At the r2SCAN meta-GGA level, the recoil ejection of H from the surface of H-modified Cu(111) (27.3 H nm⁻² added to the bare surface) (primary knock-on atom H in the topmost position, 3 H–Cu bonds to the slab, directed along the normal toward vacuum, 0.66 nm² cell, 0 K) shows a mean H-Cu bond length between it and the substrate before the kick of 1.69 Å, a Bader charge on the kicked H atom before the kick of -0.24 e and a mean Bader charge on the bonded Cu neighbors before the kick of 0.33 e.